Simulation summary

- Br1 Cl2 H1 Rb4 in P2/m, no. 10: r2SCAN+D4 minimum optical phonon frequency ω_min at the Γ point (imaginary modes negative) 36.94 cm^-1, orientationally averaged electronic relative permittivity ε_r,∞ 2.370, long-wavelength index of refraction (isotropic average) 1.539
- Al1 N3 Sc2 in Immm, no. 71, under an applied pressure of 6 GPa: SCAN0 calculated smallest direct gap 3.832 eV